DFT results

Crystal; Space group; Theory; Result
La₂OSe₂; Ibam, no. 72; r²SCAN; "electron mass parallel to the c-axis 0.36 m_0; electron m* (∥ b) 0.38 m_0; me* along a 0.83 m_0"
BaSrV₄N₈; P3̄1m, no. 162; r²SCAN; "in-plane (ab) electron effective mass 5.3 m_0; electron mass parallel to the c-axis 14 m_0"